gaseous B(OH2), name: aquaboron by ωB97M-V//ωB97X-D3(BJ) (remark: the neutral has a lower form) -> ground-state spin multiplicity 2
gaseous TiMe by ωB97M-V//PBE0-D3(BJ) -> ground-state spin multiplicity 4
gaseous PtI3⁺, rearranged, cation of: platinum triiodide by ωB97M-V//ωB97X-D3(BJ) (remark: a ground state's spin is unsure) -> ground-state spin multiplicity 3
gaseous WH2F⁺, cation of: fluorodihydridotungsten by ωB97M-V//ωB97X-D3(BJ) -> ground-state spin multiplicity 3